DFT results

r²SCAN gives CaCu9Mg2 (#166) a ρλ figure of merit along the worst transport axis of 15.7 ×10⁻¹⁶ Ω m². r²SCAN gives Pd4Sc5Y (#123) a ρ_calc of 6.12 g/cc. r²SCAN gives LiInZrS4 (Imma) an E_f of -1.39 eV/atom. r²SCAN predicts that AsCNbV (#186) has an imaginary dielectric function ε_2 (interband only) at 3 eV of 12 and an imaginary dielectric function ε_2 (interband only) at 5 eV of 12. r²SCAN gives CuGe3La2Zn4 (#115) an imaginary dielectric function ε_2 (interband only) at 3 eV of 19 and an imaginary dielectric function ε_2 (interband only) at 5 eV of 8.4. r²SCAN predicts that Ag4InP10 (R3m) has an average Bader volume of Ag of 20.9 Å3, an average Bader volume of In of 20.4 Å3 and an average Bader volume of P of 19.9 Å3. r²SCAN gives AgO6V2 (#15) an average Bader volume of Ag of 15.4 Å3, an average Bader volume of V of 7.6 Å3 and an average Bader volume of O of 16.6 Å3. r²SCAN gives Au4InSc (#12) a compression modulus of 116 GPa.